{"compound": "tetragonal germanium dioxide", "system": "H at an interstitial site (H_i), charge +1", "method": "r²SCAN", "smallest eigenvalue of the on-site force-constant matrix of H [eV/Å²]": 3.0, "on-site IFC of H (intermediate axis) [eV/Å²]": 5.8, "on-site force constant of H along the stiffest direction [eV/Å²]": 37.6}